Computed values

Al2Ga3TlP6 in P3m1, #156 | vdW-DF-cx (remark: doubtful: it includes the strain energy of another functional's geometry) | ΔHf: -0.32 eV per atom
Pb2SrTe3 in P-3m1, #164 | B3PW91 | V/N: 36.1 Å3/atom
InB3Sb2As2 in R3m, #160 | HSEsol | computed band gap Eg: 0.00 eV
antiperovskite AlTi3C | SevenNet-l3i5 (machine-learned potential) | V/N: 14.6 Å3/atom
ordered Mg3Al0.5In0.5 in P4/mmm, #123 | DFT-r2SCAN | ΔHf: -0.05 eV per atom
ZnHg2MgCd2S6 in Cm, #8 | DD-RSH-CAM | computed direct band gap: 2.315 eV
GaAl2N2P in I-4m2 | DFT-PBEsol | ΔHf: -0.65 eV per atom
KLaPbSeTe2 in Cmcm, #63 | DFT-PBEsol | V/N: 36.0 Å3/atom